Computed values

formula & symmetry & case & functional & result \\
\hline
LiO2Cl & P42/ncm & sheet, 2 layers & rev-vdW-DF2 & cleavage energy 0.3 J m-2 \\
LaYAuZn(110) slab & No. 99 & 10.2 Å film & vdW-DF-C09 & E_vac − E_F 2.5 eV \\
Ca2V2O7(110) slab & No. 12 & 5.6 Å film & HSE06 & surface energy per unit area 0.6 J m-2 \\
KTlLiRhF6 & F-43m & - & vdW-DF-C09 & Θ_D (elastic) 302.0 K \\